DFT results

Within DFT (r2SCAN), P at the Σ13 (510)[001] STGB in fcc Cu (substituting for Cu 1.2 Å from the boundary plane, one solute atom per 0.98 nm²) (remark: this method missed its lab check) is found to have a segregation energy ΔE_seg from a bulk Cu substitutional site (negative if bound) of -0.81 eV.